Simulation summary

formula & system & theory & remark & result \\
\hline
ScI$_3$–ScSi(010) adsorption system (scandium/silicon surface termination, Miller indices in the c < a < b setting) & - & detailed balance with unit sticking on optB88-vdW//rev-vdW-DF2 & the same calculation in rev-vdW-DF2 missed its lab check on binding energies & log10 k$_{des}$(200 °C) in s⁻¹ -27.5; log10 k$_{des}$(300 °C) in s⁻¹ -19.7; log10 k$_{des}$(400 °C) in s⁻¹ -14.2 \\
amorphous 2:2:1 indium-gallium-zinc oxide & O atom (bonded to 2 In and 1 Zn; 3.73 Å from the defect) at interstitial H (charge -1; as a hydroxyl; nearest metals Ga at 2.3 Å, Ga at 2.8 Å, In at 2.9 Å, Zn at 2.9 Å and In at 3.3 Å) & LAK on r2SCAN geometries & such values missed their lab check; a learned potential made the glass; metals trap two of the electrons, and in HSE06 such forms are almost never as stable as charge +1; includes a lasting rearrangement of the glass & electric quadrupole coupling constant C_Q of the O-17 nucleus 4.78 MHz \\
hexagonal gallium mononitride & (O$_{N}$ + V$_{Ga}$) complex, energetically preferred configuration in each charge state & DD-r2SCAN & the spin is unsure; not checked against measurements & Ω$_{rel}$ at q = 0 2.3 Å³; slope of the defect formation energy versus biaxial strain in the (001) plane (tensile positive) for charge state 0 -57 meV/%; rate of change of the formation energy with uniaxial-stress tensile strain along [100], q = 0, lowest value over orientations -30 meV/%; strain sensitivity of the defect formation energy under [100] uniaxial tensile stress, signed maximum over orientations (q = 0) 3 meV/% \\
InMe3 adsorbed on amorphous SiO2 with 4.1 F per nm² & coverage 0.69 × 10¹⁴ cm⁻², molecular state & r2SCAN+rVV10 & one small patch, and a learned potential made the glass; the surface is metastable, as it has a lower form & total Bader charge summed over the adsorbate atoms, net of nuclear charge 0.03 e; E$_{vac}$(after adsorption) − E$_{vac}$(before adsorption) 0.05 eV \\